DFT results

- low-cristobalite SiO$_{2}$(101) (single-silanol coverage: 4.9 nm⁻²), band of the O-H stretch of weakly hydrogen-bonded OH bonded to Ga and Si (one mode per cell) at the reacting site before the step Ga-O-H* + HfCl4 → Ga-O-HfCl3* + HCl (earlier: GaMe3 binds at O-H and loses Me as CH4, then H2O replaces the grafted group's Me with OH, releasing CH4 (twice)), simulation cell of 1.6 nm²: rev-vdW-DF2 (remark: not checked against measurements) IR intensity per cell with the field normal to the surface 8.0 km/mol